Computed values

| formula | space group | system | method | remark | result |
|---|---|---|---|---|---|
| OH-terminated α-cristobalite SiO2(101) (4.9 single Si-OH per nm²) after uptake of 3.7 HF per nm² | - | 1.63 nm² cell | r²SCAN+rVV10 | - | mean net atomic charge (Bader) of added F with 1 Si neighbors -0.87 e; mean length of the F-Si bonds formed by added F with Si coordination number 1 1.582 Å |
| D03 LaMg3 | - | r2SCAN structure | LAK + Boltzmann transport with a constant mean free path | not checked against measurements | transverse ordinary magnetoresistance Δρ/ρ0 (three-axis mean, B × mean free path = 100 T·nm) 0.41 %; transverse ordinary magnetoresistance Δρ/ρ0 (three-axis mean, B × mean free path = 1000 T·nm) 20 %; longitudinal orbital MR (three-axis average, field × mean free path = 100 T nm) 0.47 %; longitudinal orbital MR (three-axis average, field × mean free path = 1000 T nm) 22 % |
| As1 Ga1 | - | titanium in an interstitial position | r²SCAN | - | shortest Ti–Ga separation, defect charge +2 2.62 Å; shortest Ti–Ga separation, defect charge +1 2.59 Å |
| aqueous half-reaction [Fe(C4H4O6)(H2O)4]⁺ + e⁻ ⇌ [Fe(C4H4O6)(H2O)3] + H2O | - | ligand, in any protonation state: L-tartrate | ωB97M-V/C-PCM//B3LYP-D4 with no outer waters and a literature proton hydration energy | the same calculation in ωB97M-V/SMD missed its lab check | E° vs SHE 1.25 V |
| the reaction cyclo[C(CF3)CHC(CF3)OSiHO]* → cyclo[C(CF3)CHC(CF3)OSiO]* + H* on Ir(211) | - | - | harmonic transition-state theory on rev-vdW-DF2 | this method missed its lab check on barriers; the saddle is mainly another motion than the bond's breaking | log10 of the forward rate constant in s⁻¹ at 200 °C 9.4; log10 of the forward rate constant in s⁻¹ at 300 °C 10.0; log10 of the forward rate constant in s⁻¹ at 400 °C 10.5; log10 of the reverse rate constant in s⁻¹ at 300 °C, per site at unit coverages 3.1 |
| Ba interstitial in a-Al2O3 | - | charge +2, Fermi level at mid-gap, mean over cells' lowest sites | r²SCAN | not checked against measurements; a learned potential made the glass; the glass settled further in some cells | solution energy with respect to elemental bulk Ba -2.46 eV; solution energy relative to an isolated Ba atom -4.47 eV |
| InGaZnO4 with an amorphous structure | - | In atom (bonded to 5 O; 2.95 Å from the defect) at an O vacancy holding two H (charge 0; as one H on metal and a hydroxyl; the missing O was bonded to 3 In; nearest metals In at 2.0 Å, In at 2.1 Å, In at 2.3 Å, Zn at 3.0 Å and Zn at 3.2 Å) | r²SCAN | such values missed their lab check, which had only other elements; a learned potential made the glass; it may ionize in a larger cell; includes a lasting rearrangement of the glass | indium-115 quadrupolar coupling C_Q -262 MHz; asymmetry parameter η of the electric field gradient tensor 0.68 |
| fluorosilicate glass (SiOF) with 7% F (modelled as Si36F8O68) | - | reaction Si-F + NH3 → Si-NH2 + HF of one molecule with one Si-F bond, mean over 3 typical bonds | PBE0-D3(BJ) on r²SCAN+rVV10 geometries | barely checked against measurements; the glass is a bond-switching model; probably about 0.2 eV too low, to judge by coupled cluster on molecules | ETS (vs. free gas + empty glass) 0.90 eV; ETS − E(lowest state of the molecule beside the bond) 1.31 eV |
| gaseous Ta(NH2)2 | - | name: diamidotantalum | ωB97M-V without VV10//ωB97X-D3(BJ) | - | permanent dipole moment 0.96 D |
| the aqueous cleavage of the Si-C bond of SiF3-CH3 (a cluster model of a low-k organosilicate) by HF2⁻ | - | 4 further explicit waters, etchant at 1 mol/L, associative path | ωB97M-V/SMD//B3LYP-D4 | this method missed its lab check; the change with temperature is unreliable | Gibbs free energy barrier at 80 °C (largest rise from the reactants or any preceding minimum) 118.6 kJ mol⁻¹; log₁₀(k_TST/s⁻¹) per bond (80 °C, [etchant] = 1 M) -4.7 |
| gaseous CHBr3⁻ | - | doublet, anion of: tribromomethane | ωB97X-D3(BJ) | - | C partial atomic charge (Hirshfeld) -0.15 e; H partial atomic charge (Hirshfeld) 0.04 e; lowest net atomic charge on Br from Hirshfeld population analysis -0.65 e; highest Hirshfeld charge on any Br atom -0.12 e; Hirshfeld ρs(C) 0.53; Hirshfeld ρs(H) 0.02 |
| N4 Si3 | P63/m | β-Si3N4-type structure, in compression along [0001], other stresses relaxed | r²SCAN | past the peak, where the crystal may have given way; past the first instability in r2SCAN | elastic strain energy per atom under a compressive strain of 26% 2030.1 meV atom⁻¹ |
| amorphous 1:1:2 indium-gallium-zinc oxide | - | Zn atom (bonded to 4 O; to 5 O without the defect; 2.42 Å from the defect) at interstitial H (charge -1; as a hydroxyl; nearest metals Zn at 2.4 Å, Zn at 2.4 Å, Zn at 2.5 Å, Ga at 2.8 Å and In at 3.0 Å) | HSE06 on r²SCAN geometries | such values missed their lab check; a learned potential made the glass; it may ionize in a larger cell; metals trap two of the electrons, and in HSE06 such forms are almost never as stable as charge +1 | ⁶⁷Zn NMR quadrupolar coupling parameter C_Q 20.5 MHz |
| CoSi2(111) (bare, Si-Co-Si termination) | - | surface Co atom (bonded to 7 Si, and to Zn of the adsorbate; 0.6 Å below the adsorbate-free surface's top heavy atom; one of 2 alike) beside reacted ZnEt2 (split into C2H5Zn (on Co and Si) and C2H5 (on Si)), coverage 0.91 per nm² | r²SCAN on r²SCAN+rVV10 geometries | other products may be lower | ground-state Bader charge of Co -1.08 e; q_Bader(Co) with the core hole (hole charge included) -0.78 e |
| bare AlN(10-10) surface | - | surface N atom (bonded to 3 Al, and to C of the adsorbate; 0.3 Å below the adsorbate-free surface's top heavy atom) beside intact adsorbed CO2, coverage 1.08 per nm² | r²SCAN ΔSCF on r²SCAN+rVV10 geometries | its lab check passed, but had no case like this | N 1s core-electron binding energy (CEBE) from the adsorbate-free substrate's vacuum level on a scale anchored to one measured line 402.60 eV; N 1s BE shift from the substrate signal 1.49 eV; initial-state contribution to the N 1s core-level shift relative to the substrate peak 0.75 eV; ΔBE_final(N 1s) vs. substrate peak 0.74 eV |
| alpha-Al2O3 | R-3c | bromine atom occupying an oxygen lattice site, net spin 1 μB at charge 0 and 0 μB at charge -1 | DD-r²SCAN + one-dimensional multiphonon theory with HSE06 coupling | one charge is never the lowest (negative U); near or past the s-wave limit, so it only shows fast capture; such values missed their lab check badly, and real capture can be far faster | direct multiphonon electron capture cross-section at room temperature, charge state 0 2.6e-13 cm² |
| SiCl3N(C(CH3)(NCH3))(CH3)* → Me-amd* + SiCl3* on the Ni/Si-terminated NiSi(111) surface | - | Me-amd: N,N'-dimethylacetamidinate | RPBE//rev-vdW-DF2 | only an estimate, as no saddle converged | transition-state energy relative to the gas-phase reactant 1.48 eV |
| first intermediate in the aqueous cleavage of the Ge-O bond of Ge(OH)3-OH by HCl | - | 3 further explicit waters, etchant at 1 mol/L, its parts already together, associative path; at this point: adduct | B3LYP-D4/C-PCM | - | length of the Ge–O bond to the leaving group 1.805 Å; interatomic distance between Ge and Cl in the new bond 2.492 Å; ∠(new bond, bond to LG) 87 degrees |
| rutile TiO2 with 1 N for O and 1 F for O in 8 formula units | - | lowest arrangement found, stress-free, space group Cm | DD-PBE0 on r²SCAN+rVV10 geometries | not checked against measurements | theoretical energy band gap 2.9 eV |
| freestanding (0001)-oriented film of wurtzite ZnO (P63mc, 2 cation layers thick) | - | bare, faces named by its polarization as cut | r²SCAN+rVV10 | not checked against measurements; the film left that phase as it relaxed, and what it became depends on the search | average bond length d_avg in cation layer 1 counted from the face on the positive side of the polarization 1.873 Å; average bond length d_avg in cation layer 2 counted from the face on the positive side of the polarization 1.873 Å |
| gaseous Ru(allyl)(CO)3 | - | name: (allyl)tricarbonylruthenium | binary-encounter-Bethe (BEB) theory on Hartree-Fock orbitals with an ωB97M-V threshold | not checked against measurements; Hartree-Fock's electronic state may differ from DFT's | k_ion (Maxwellian electrons, kBT = 2 eV) 6e-16 m³/s; k_ion (Maxwellian electrons, kBT = 3 eV) 3.9e-15 m³/s; k_ion (Maxwellian electrons, kBT = 5 eV) 2.3e-14 m³/s; k_ion (Maxwellian electrons, kBT = 10 eV) 1.2e-13 m³/s |
| atomic H adsorbed on Al-terminated RuAl(100) precovered with 9.3 Al per nm² | - | 1.07 nm² cell | rev-vdW-DF2 | - | shortest H-Ru distance (adsorbate H, surface Ru) 1.68 Å |
| gaseous AlH2(OiPr) | - | name: dihydrido(isopropoxo)aluminium | ωB97X-D3(BJ) | - | Al partial atomic charge (Hirshfeld) 0.55 e; Hirshfeld charge per terminal H on the central Al atom -0.16 e; total Hirshfeld charge of the OCH(CH₃)₂ fragment -0.23 e |
| cleavage of hydrogen from surface-bound CH3CH2CH3, with CH3CH2CH2 and H both staying adsorbed, on NiSi2(111) terminated by silicon | - | - | rev-vdW-DF2 | - | C-H separation at the saddle point for the dissociating bond 1.47 Å; ν_imag of the transition state (magnitude, slab frozen) 1253 cm-1; net adsorbate charge at the transition state from Bader analysis -0.32 e; ZPE correction to Ea,fwd -0.15 eV |
| gas-phase dissociative ionization e⁻ + CoMe(CO) → Co(CO) + CH3⁺ + 2 e⁻ | - | - | r²SCAN-D4//ωB97X-D3(BJ) | not checked against measurements | thermochemical threshold at 0 K 12.77 eV |
| face-centered tetragonal In | - | - | r²SCAN (VASP) | not checked against measurements | Fermi surface area (both spin channels included) 41.1 Å⁻²; Fermi velocity averaged over the Fermi surface 17.2 ×10⁵ m/s; Fermi-level DOS per atom 0.400 states/(eV atom) |
| isolated slab with 8 metal-atom layers built from bulk ferroelectric Pca21 HfO2 in the (111) orientation | - | polar axis c, with 1 × (OH⁻ added on the positive face and H⁺ added on the negative face) per 45 Å² cell | r²SCAN+rVV10 | not checked against measurements | average bond length d_avg in cation layer 7 counted from the face on the positive side of the polarization 2.130 Å; average bond length d_avg in cation layer 8 counted from the face on the positive side of the polarization 2.110 Å |
| ZrO2 with the monoclinic P21/c structure, Ga acceptors on 12.5% of the cation sublattice, O-site vacancies (3.12%) providing charge compensation | - | clamped to the polar phase's (111) plane at +2% biaxial strain, in its own lowest orientation, one quasi-random Zr28Ga4O62 cell | r²SCAN | not checked against measurements | smallest of the three pseudocubic lattice parameters 4.963 Å; pseudocubic lattice parameter bpc, with apc ≤ bpc ≤ cpc 5.181 Å; longest edge of the pseudocubic cell 5.317 Å |
| gaseous HfCl2I⁻ | - | singlet, anion of: dichloroiodohafnium | B2GP-PLYP-D3(BJ)//ωB97X-D3(BJ) | - | singlet–triplet electronic energy gap (ET − ES) 0.36 eV |
| K interstitial in a-Nb2O5 | - | charge +1, mean over cells | r²SCAN | a learned potential made the glass | q_Bader(K) at the starting point of migration 0.88 e; net magnetic moment (spin) before the hop 0 μ_B; closest-atom distance from K at the starting site for migration 2.62 Å; lattice strain energy of the amorphous network before the migration jump 0.34 eV |
| Ni–Pb pair (neutral atoms, isolated) | - | lowest electronic state found, spin-unrestricted | scalar-relativistic r²SCAN | - | ⟨S²⟩ at 0.8 Å 2.01; ⟨S²⟩ at 0.9 Å 2.01; ⟨S²⟩ at 1 Å 2.01; ⟨S²⟩ at 1.1 Å 2.02; ⟨S²⟩ at 1.2 Å 2.06; ⟨S²⟩ at 1.3 Å 2.08 |
| CH3CH(CH3)CH3 on the (10-15) surface of ruthenium | - | - | detailed balance with unit sticking on rev-vdW-DF2 | this method missed its lab check on binding energies | log₁₀ of the desorption rate coefficient in s⁻¹ at 200 °C 8.4; log₁₀ of the desorption rate coefficient in s⁻¹ at 300 °C 9.7; log₁₀ of the desorption rate coefficient in s⁻¹ at 400 °C 10.5 |